At the PBEsol (partly with r2SCAN force constants) + T-matrix level, interstitial Cl in 4H-SiC (P63mc) (4H polytype, charge +1) (remark: not checked against measurements; the defect's scattering is probably a little low; a charged defect's resonance can depend on the cell's size) shows a f_res,min from the phonon scattering phase shifts, sharp or broad resonance of 4.6 THz.
According to ωB97M-V/SMD//B3LYP-D4, the aqueous cleavage of the Si-O bond of Si(OSi(OH)3)F2-OSi(OH)3 (a cluster model of SiO2) by acid hydrolysis with H3O⁺ (3 further explicit waters, etchant at 1 mol/L, associative path) (remark: this method missed its lab check; probably too high, as the hydronium must stay beside the bond) has an electronic energy ΔE of the prereaction complex referenced to the free reactants of -49.2 kJ/mol, an electronic energy of transition state 1 (silicon–oxygen bond formation) referenced to the infinitely separated reactants of -24.1 kJ/mol, an E_el(INT1, adduct) − E_el(separated reactants) of -29.4 kJ/mol, a TS2 electronic energy (H transfer, vs. free reactants) of 14.8 kJ/mol, a ΔE_elec of INT2 (adduct) vs. separated reactants of 10.4 kJ/mol and an E_elec(TS3, H transfer) − ΣE_elec(isolated reactants) of 15.7 kJ/mol.
At the rev-vdW-DF2 level, atomic I adsorbed on Ni/Si-terminated NiSi(111) precovered with 1.9 Me-amd per nm² (1.54 nm² cell, Me-amd: N,N'-dimethylacetamidinate) (remark: the layer rearranges into a higher form than its reference, and a lower one may exist; the search may have missed a lower arrangement of the layer) shows a d_min(I–Si), adsorbate I to surface Si of 2.57 Å.
At the ωB97X-D3(BJ) level, gaseous Rh((CH3)3CNH)Cl2 (remark: a ground state's spin is unsure) shows a permanent dipole moment of 4.18 D.
At the r2SCAN meta-GGA level, an O atom (bonded to 4 In; 3.03 Å from the defect) at an O vacancy holding one H (charge -1; as H on metal; the missing O was bonded to 2 In and 2 Zn; nearest metals In at 1.6 Å, In at 2.0 Å, Zn at 2.1 Å, Zn at 3.2 Å and Zn at 3.5 Å) in amorphous In-Ga-Zn oxide (In:Ga:Zn = 5:1:3) (remark: such values missed their lab check; a learned potential made the glass; metals trap two of the electrons, and in HSE06 such forms are almost never as stable as charge +1) shows a ¹⁷O quadrupolar coupling constant C_Q of -2.45 MHz and a quadrupolar asymmetry parameter η_Q of 0.47.
According to HSE06 hybrid DFT, an indium dopant on a tin site paired with a niobium dopant on a tin site in rutile tin dioxide (charge +1, spin 1/2, about Cs symmetry, nucleus: Sn with 6 O at 2.01 to 2.18 Å, 2.18 Å from the atom with the most spin) has a N↑ − N↓ in the atom's Voronoi cell of -0.006 electrons, a s-orbital spin population in the atom's PAW sphere of -0.003 electrons, a p-orbital spin population in the atom's PAW sphere of -0.006 electrons, an atomic d spin population ρ_d (PAW sphere) of -0.003 electrons and an atomic f spin population ρ_f (PAW sphere) of 0.001 electrons.
According to HSE06 hybrid DFT, Cl on O's site next to N on O's site in beta-Ga2O3 (C2/m) (charge +1, spin 1/2, on the O site with 3 Ga at a mean 1.91 Å and the O site with 3 Ga at a mean 1.87 Å, about C1 symmetry, nucleus: Ga with 3 O at 1.83 to 1.86 Å and 1 N at 1.90 Å, 1.9 Å from the atom with the most spin) has a nuclear quadrupole coupling constant (NQCC) of gallium-69 of 13.8 MHz, an electric field gradient asymmetry parameter of 0.26, a N↑ − N↓ in the atom's Voronoi cell of -0.002 electrons, a s-orbital spin population in the atom's PAW sphere of -0.007 electrons, a p-orbital spin population in the atom's PAW sphere of -0.010 electrons and an atomic d spin population ρ_d (PAW sphere) of 0.009 electrons.
At the LAK on r2SCAN geometries level, diamond (Fd-3m) with Bi on 3.12% of the C sites (5.5×10²¹ cm⁻³) (periodic array of neutral dopants, at the undoped r2SCAN lattice, no spin-orbit coupling) (remark: not checked against measurements; its carriers are neither clearly free nor bound) shows a mean energy of the Bi s level in the conduction band (above the valence band edge) of 4.20 eV, a bottom of the Bi s level in the conduction band (above the valence band edge) of 3.82 eV, a top of the Bi s level in the conduction band (above the valence band edge) of 4.53 eV, a filling of the Bi s level in the conduction band of 35 % and a share on Bi of the Bi s level in the conduction band of 36 %.
At the transition-state theory with Eckart tunneling on PBE0-D3(BJ)//ωB97X-D3(BJ) level, the gas-phase addition of SiH2Cl2 to Ta((CH3)3CN)(N(CH3)2)3 giving Ta(SiH2ClNC(CH3)3)(N(CH3)2)3Cl (remark: not checked against measurements; overstated, as the saddle lies below the reactants; may be far slower at low pressure) shows a base-10 logarithm of the limiting high-pressure rate constant k_∞ in cm³ molecule⁻¹ s⁻¹ at 100 °C of -16.5, a base-10 logarithm of the limiting high-pressure rate constant k_∞ in cm³ molecule⁻¹ s⁻¹ at 200 °C of -16.5, a base-10 logarithm of the limiting high-pressure rate constant k_∞ in cm³ molecule⁻¹ s⁻¹ at 300 °C of -16.5 and a base-10 logarithm of the limiting high-pressure rate constant k_∞ in cm³ molecule⁻¹ s⁻¹ at 400 °C of -16.4.
According to HISS, N_O with added H near the a-HfO2/a-In2O3 interface (0.6 Å into the amorphous In2O3 from interface 1) (remark: one site in one model; includes a wider rearrangement of the stack; the passivant doesn't stay bonded at the defect; not checked against measurements) has a dissociation energy for release of a free H atom, defect charge q = +3 in both initial and final states of 3.45 eV.
At the r2SCAN+rVV10 level, a single Ta adatom on Pt(100) (remark: this method missed its lab check on metal adatoms; one such structure, met by chance) shows an E_ad from the free atom, after surface incorporation or rearrangement of -10.732 eV.
According to r2SCAN+rVV10, ZnEt2 adsorbed on GaN(10-10), with one NH2 on each top Ga and one H on each top N (coverage 1.01 per nm², intact) has a surface deformation energy of 0.72 eV, an adsorbate deformation energy of 0.55 eV, an interaction energy of the strained adsorbate and surface in the distortion/interaction analysis of -2.14 eV and a non-local van der Waals contribution to the adsorption energy of -0.47 eV.
According to DD-RSH-CAM, a nickel dopant on a silicon site in Si2CN4 (silicon carbodiimide nitride) (Aea2, No. 41) (remark: less sure for a partly filled d or f shell; a charge may not be stable; this method missed its lab check) has a trap level E_t − E_v (+1/0) of 1.43 eV, a trap depth E_c − E_t (+1/0) of 6.03 eV, a trap level E_t − E_v (0/-1) of 1.66 eV and a trap depth E_c − E_t (0/-1) of 5.80 eV.
At the RPBE ΔSCF on r2SCAN+rVV10 geometries level, a C atom (bonded to 3 H and B, and to Ti of the surface; one of 2 alike) of intact adsorbed BMe3 on bare C54-TiSi2(001) (coverage 0.64 per nm²) (remark: not checked against measurements; the thin slab distorts; the surface is metastable, as it has a lower form; a bond of the surface opens) shows a core-level C 1s binding-energy shift (relative to C bonded to 3 H and B in gaseous BMe3, after adding the adsorbate-free surface's work function) of -1.92 eV.
According to r2SCAN with half a core hole, an O atom (neighbours Ga at 1.83 Å (which has 4 O), Zn at 1.95 Å (4 O), In at 2.08 Å (6 O); 1.52 Å from the defect) at an O vacancy (charge +2; the missing O was bonded to 2 In and 1 Ga; nearest metals Ga at 2.2 Å, In at 2.3 Å, In at 2.4 Å, Zn at 3.0 Å and In at 3.0 Å) in amorphous phase of In-Ga-Zn-O with 4:1:1 cation stoichiometry (remark: such values missed their lab check; a learned potential made the glass; includes a lasting rearrangement of the glass) has a shift in the O K-edge absorption threshold with respect to the same atom without the defect of 0.28 eV and a shift of the intensity-weighted mean energy of the O K-edge absorption vs. the same atom with the defect absent of 0.51 eV.
At the r2SCAN meta-GGA level, cleavage through a sheet of Cu on Ti sites in the (100) plane of TiN (Fm-3m) (2.79 Cu per nm² or 1 per 4 primitive cells of the plane, neutral cell, cut between atomic planes 2.12 Å apart, with Ti and N outermost on both sides) shows a traction at a rigid opening displacement of 0.25 Å of 27.0 GPa, a traction at a rigid opening displacement of 0.38 Å of 29.1 GPa, a traction at a rigid opening displacement of 0.45 Å of 28.9 GPa, a traction at a rigid opening displacement of 0.65 Å of 25.3 GPa, a traction at a rigid opening displacement of 0.9 Å of 18.6 GPa and a traction at a rigid opening displacement of 1.4 Å of 8.35 GPa.
At the r2SCAN meta-GGA level, a Ga atom (bonded to 4 O; 3.61 Å from the defect) at an O vacancy holding one H (charge +1; as H on metal; the missing O was bonded to 1 In and 2 Ga; nearest metals Ga at 2.0 Å, In at 2.1 Å, Ga at 3.0 Å, Ga at 3.1 Å and Ga at 3.6 Å) in amorphous In-Ga-O with In:Ga = 1:5 (remark: such values missed their lab check; a learned potential made the glass) shows a C_Q(⁷¹Ga) of 22.4 MHz and a quadrupolar asymmetry parameter η_Q of 0.87.
At the DFT (PBEsol) level, the band of the O-H stretch of weakly hydrogen-bonded OH bonded to Si (the lower in wavenumber of 2 such; one mode per cell) at the reacting site after the step Hf-O-H* + AlMe3 → Hf-O-AlMe2* + CH4 (earlier: HfCl4 binds at O-H and loses Cl as HCl, then H2O replaces the grafted group's Cl with OH, releasing HCl (three times)) on OH-terminated α-cristobalite SiO2(101) with 4.9 single Si-OH groups per nm² (1.6 nm² cell) (remark: such values missed their lab check in r2SCAN+rVV10; the product may have lower forms) shows a vibrational frequency in the harmonic approximation of 3501 1/cm.
At the r2SCAN meta-GGA level, a copper dopant on a lanthanum site in hexagonal lanthanum oxide (P-3m1, No. 164) shows a net atomic charge of Cu from Bader analysis, defect charge state -4 of -0.19 e.
At the transition-state theory on RPBE with PBEsol's prefactor level, a single Co_ad on Co-substituted Cu(111) (top-layer Co atomic fraction 0.25) (remark: not checked against measurements; the added element's arrangement is assumed) shows an adatom hop rate per path along the easy diffusion direction at 25 °C of 730 s⁻¹, an adatom hop rate per path along the easy diffusion direction at 100 °C of 58000 s⁻¹, an adatom hop rate per path along the easy diffusion direction at 250 °C of 8.5e+06 s⁻¹ and an adatom hop rate per path along the easy diffusion direction at 400 °C of 1.4e+08 s⁻¹.
At the HSE06 hybrid DFT level, a tantalum dopant on a hafnium site paired with a vacancy on the zirconium sublattice in ordered Hf0.5Zr0.5O2 (Pc, No. 7) (an ordered alloy, in its lowest form at each charge) (remark: not checked against measurements) shows a change in defect formation energy at -1.5% volumetric strain under hydrostatic deformation, charge state -3, Fermi level at the VBM of 118 meV, a change in defect formation energy at +1.5% volumetric strain under hydrostatic deformation, charge state -3, Fermi level at the VBM of -125 meV, an E_form(ε_biax = -2%) − E_form(ε_biax = 0), (001) plane, q = -3, E_F = E_V of -5 meV, an E_form(ε_biax = +2%) − E_form(ε_biax = 0), (001) plane, q = -3, E_F = E_V of -192 meV, a change in defect formation energy at -1% strain under uniaxial stress along [100], charge state -3, Fermi level at the VBM of -56 meV and a change in defect formation energy at +1% strain under uniaxial stress along [100], charge state -3, Fermi level at the VBM of 38 meV.
At the DFT (PBEsol) level, polar o-ZrO2 with 3.12% of the cations replaced by Be and 1.56% of the O sites left vacant as compensation ((001) film at -2% biaxial strain, one quasi-random Zr31BeO63 cell, lowest unconstrained path found for polarization reversal in 32 formula units) (remark: not checked against measurements) shows a polarization switching barrier of 15.5 meV per formula unit.
According to r2SCAN+rVV10, the reaction NH2N(CH3)2(g) → NH2* + N(CH3)2* (dissociative adsorption; NH2 goes to the N atom and N(CH3)2 to the Al atom) at two top atoms that face each other across a trough (bare Al and bare N) on pristine (10-10) facet of AlN (1.23 nm² cell) (remark: its k-points omit Γ, so the gap may be too wide) has a highest occupied level of the slab relative to the vacuum level before the reaction of -5.84 eV and an E_LUMO − E_vac of the slab before reaction of -2.42 eV.
According to HSE06 ΔSCF on r2SCAN geometries, a cadmium dopant on a gallium site paired with a silicon dopant on a gallium site in zinc-blende gallium phosphide (charge 0, atom: Cd with 4 P at 2.49 to 2.53 Å, part of the defect) (remark: such values missed their lab check, which had only other elements; one k-point can split like atoms by about 0.3 eV) has a Cd 3d core-level binding energy shift relative to substitutional Cd on the Ga site in charge state -1 of 0.35 eV.